Computed values

1. MnN$_2$O$_2$Cl$_4$ [#12]: r2SCAN+rVV10 E$_f$ -0.62 eV per atom